Computed values

[HISS] monoclinic hafnium oxide [P21/c], La-on-Hf substitution (La_Hf), spin-polarized, total moment 3 μB at charge state +2 and 2 μB at charge state +1 (remark: the same atoms are lower as another defect; from an extrapolated curve; such values missed their lab check): ΔE_rel at q = +2, initial geometry q = +1 = 1.35 eV, Huang–Rhys factor in charge state +2, starting from the geometry of charge state +1 = 44
[HSE06 hybrid DFT] beta-silicon nitride, Bi-on-Si substitution (Bi_Si), spin magnetic moments of 1 and 0 μB in charge states 0 and -1, respectively, metastable in charge state -1 (remark: one charge is never the lowest (negative U); such values missed their lab check): ΔE_rel at q = 0, initial geometry q = -1 = 0.96 eV, Huang–Rhys factor in charge state 0, starting from the geometry of charge state -1 = 49, effective phonon energy at charge 0, 0/-1 configuration coordinate = 16 meV, ΔE_rel at q = -1, initial geometry q = 0 = 0.88 eV, Huang–Rhys factor in charge state -1, starting from the geometry of charge state 0 = 36, effective phonon energy at charge -1, 0/-1 configuration coordinate = 20 meV